Computed values

Calculations on Pb7Sn2 (space group P-31m) with DFT (PBEsol) yield a volume of 29.1 A^3/atom.